Simulation summary

- rhombohedral La5Sb4S [R-3m]: r²SCAN+rVV10 density 6.15 g/cc, E_hull (compound itself excluded from the hull) 21 meV/atom, atomisation energy per atom 5.23 eV/atom, N(EF) 0.26 per eV per atom
- trigonal K2Ca2Si2O7 [P-31m]: r²SCAN+rVV10 density 3.14 g/cc, E_hull (compound itself excluded from the hull) 8 meV/atom, atomisation energy per atom 5.77 eV/atom
- cubic ScGaO3 [Pm-3m]: r2SCAN meta-GGA density 5.17 g/cc, E_hull (compound itself excluded from the hull) 675 meV/atom, atomisation energy per atom 5.38 eV/atom
- orthorhombic BaYb2CoO5 [Pnma]: r²SCAN+U density 8.59 g/cc, E_hull (compound itself excluded from the hull) -13 meV/atom
- rhombohedral Sr2Pd7 [R-3m]: r2SCAN meta-GGA density 8.89 g/cc, E_hull (compound itself excluded from the hull) -2 meV/atom, atomisation energy per atom 4.07 eV/atom, N(EF) 0.77 per eV per atom
- cubic Ba4Sb3 [I-43d]: r²SCAN+rVV10 density 5.33 g/cc, E_hull (compound itself excluded from the hull) 31 meV/atom, atomisation energy per atom 3.75 eV/atom, N(EF) 1.10 per eV per atom
- MgIn [P4/mmm]: r2SCAN meta-GGA density 5.09 g/cc, E_hull (compound itself excluded from the hull) -10 meV/atom, atomisation energy per atom 2.19 eV/atom, N(EF) 0.35 per eV per atom
- tetragonal GaBF4 [I-42m]: r2SCAN meta-GGA density 2.83 g/cc, E_hull (compound itself excluded from the hull) 29 meV/atom, atomisation energy per atom 4.71 eV/atom